DFT results

Formula; Symmetry; Theory; Result
Ag2GaVTe4; I-4; BLYP; maximum local spin moment 2.058 Bohr magnetons
NaAuCl2; P3m1; PBE; cell volume per atom 28.3 Å³ per atom